Calculated properties

Q: What does DD-PBE0 on HSE06 geometries give for the complex formed by Zr-site Ge and O-site C in m-ZrO2 (charge -1, spin 1/2, on the O site with 4 Zr at a mean 2.21 Å, about C1 symmetry, nucleus: Zr with 6 O at 2.07 to 2.29 Å and 1 C at 2.50 Å, 2.5 Å from the atom with the most spin) (remark: this charge is never the stable one)?
A: The e²qQ/h (⁹¹Zr) is -27.1 MHz and the spin-up minus spin-down electron count in the atom's Voronoi cell is 0.012 electrons.

Q: What does HSE06 give for the complex formed by H at an interstitial site and Hf-site Sr in ordered Hf0.5Zr0.5O2 (Pc) (polar orthorhombic phase, Hf and Zr in alternate (001) planes, charge 0, spin 1/2, about C1 symmetry, nucleus: Zr with 7 O at 2.02 to 2.29 Å, 4.02 Å from the atom with the most spin) (remark: this charge is never the stable one)?
A: The e²qQ/h (⁹¹Zr) is 24.9 MHz, the asymmetry of the EFG tensor is 0.50, the spin-up minus spin-down electron count in the atom's Voronoi cell is 0.009 electrons, the PAW-sphere s spin population of the atom is 0.002 electrons, the integrated p spin density inside the atomic PAW sphere is 0.003 electrons and the integrated d spin density inside the atomic PAW sphere is 0.003 electrons.